DFT results

PtHfSi (F-43m, no. 216) by PBEsol -> C44 86.70 GPa, ν (Hill average) 0.322, polycrystalline longitudinal elastic wave velocity v_l 4.739 km s⁻¹, polycrystalline shear wave velocity 2.426 km s⁻¹, Debye temperature derived from elastic moduli 306.9 K
Cd6Te5Se (P31m) by SevenNet-0 (machine-learned potential) -> C44 9.10 GPa, highest zone-center phonon frequency of the computed cell 154.0 1/cm, ν (Hill average) 0.372, polycrystalline longitudinal elastic wave velocity v_l 3.018 km s⁻¹, polycrystalline shear wave velocity 1.362 km s⁻¹, Debye temperature derived from elastic moduli 139.4 K
VTa2C2Si (I4mm, no. 107) by PET-MAD-S 1.6 (machine-learned potential) -> C44 70.01 GPa, ν (Hill average) 0.276, polycrystalline longitudinal elastic wave velocity v_l 5.934 km s⁻¹, polycrystalline shear wave velocity 3.299 km s⁻¹, Debye temperature derived from elastic moduli 463.9 K
InAl3N2As2 (P3m1) by PET-OMAD-S (machine-learned potential) -> C44 38.69 GPa, ν (Hill average) 0.341, calculated Vickers hardness (empirical relation) 5.160 GPa, polycrystalline longitudinal elastic wave velocity v_l 5.646 km s⁻¹, polycrystalline shear wave velocity 2.775 km s⁻¹, Debye temperature derived from elastic moduli 357.5 K
YCdCsF6 (P312, no. 149) by PBEsol -> C44 9.01 GPa, ν (Hill average) 0.337, polycrystalline longitudinal elastic wave velocity v_l 3.058 km s⁻¹, polycrystalline shear wave velocity 1.517 km s⁻¹, Debye temperature derived from elastic moduli 182.1 K
La2TeH4 (R-3m, no. 166) by MACE-MPA-0 (machine-learned potential) -> C44 25.76 GPa, ν (Hill average) 0.231, polycrystalline longitudinal elastic wave velocity v_l 4.401 km s⁻¹, polycrystalline shear wave velocity 2.603 km s⁻¹, Debye temperature derived from elastic moduli 335.1 K
AlInTe3 (R3c, no. 161) by r2SCAN -> C44 14.44 GPa, ν (Hill average) 0.337, polycrystalline longitudinal elastic wave velocity v_l 3.635 km s⁻¹, polycrystalline shear wave velocity 1.802 km s⁻¹, Debye temperature derived from elastic moduli 194.4 K
ordered W1.5Mo0.5AlC (P3m1, no. 156) by PET-OMAD-S (machine-learned potential) -> C44 125.1 GPa, ν (Hill average) 0.310, polycrystalline longitudinal elastic wave velocity v_l 4.862 km s⁻¹, polycrystalline shear wave velocity 2.553 km s⁻¹, Debye temperature derived from elastic moduli 360.2 K
RhNaF6 (R-3, no. 148) by CHGNet 0.3.0 (machine-learned potential) -> C44 9.09 GPa, ν (Hill average) 0.368, polycrystalline longitudinal elastic wave velocity v_l 2.851 km s⁻¹, polycrystalline shear wave velocity 1.304 km s⁻¹, Debye temperature derived from elastic moduli 176.9 K
Y3PS2 (P-3m1) by PET-OMat-S (machine-learned potential) -> C44 70.57 GPa, ν (Hill average) 0.270, polycrystalline longitudinal elastic wave velocity v_l 5.724 km s⁻¹, polycrystalline shear wave velocity 3.214 km s⁻¹, Debye temperature derived from elastic moduli 381.8 K
PdHfTe4 (P-3m1, no. 164) by PET-OMat-S (machine-learned potential) -> C44 7.99 GPa, ν (Hill average) 0.268, polycrystalline longitudinal elastic wave velocity v_l 2.307 km s⁻¹, polycrystalline shear wave velocity 1.300 km s⁻¹, Debye temperature derived from elastic moduli 140.1 K
AcRhH6 (R-3m) by PET-OMat-S+D3(BJ) (machine-learned potential) -> C44 38.37 GPa, polycrystalline shear wave velocity 2.369 km s⁻¹, Debye temperature derived from elastic moduli 371.1 K
TiTaCN (P-6m2, no. 187) by SevenNet-0 (machine-learned potential) -> C44 47.39 GPa, ν (Hill average) 0.327, polycrystalline longitudinal elastic wave velocity v_l 6.220 km s⁻¹, polycrystalline shear wave velocity 3.155 km s⁻¹, Debye temperature derived from elastic moduli 476.2 K
ZnCd3Mg2S6 (P-4m2, no. 115) by PET-MAD-S 1.6 (machine-learned potential) -> C44 29.16 GPa, ν (Hill average) 0.356, polycrystalline longitudinal elastic wave velocity v_l 4.812 km s⁻¹, polycrystalline shear wave velocity 2.276 km s⁻¹, Debye temperature derived from elastic moduli 266.6 K
IrSrF6 (R-3, no. 148) by r2SCAN (remark: doubtful: it relaxed to a cell whose proportions differ from the given one's by over 8%) -> C44 17.37 GPa, largest local spin magnetic moment μ_spin 0.605 μB, ν (Hill average) 0.310, polycrystalline longitudinal elastic wave velocity v_l 2.019 km s⁻¹, polycrystalline shear wave velocity 1.059 km s⁻¹, Debye temperature derived from elastic moduli 140.1 K
CoCr3Nb2 (R-3m, no. 166) by MACE-MPA-0 (machine-learned potential) -> C44 71.14 GPa, ν (Hill average) 0.332, polycrystalline longitudinal elastic wave velocity v_l 5.965 km s⁻¹, polycrystalline shear wave velocity 2.990 km s⁻¹, Debye temperature derived from elastic moduli 417.5 K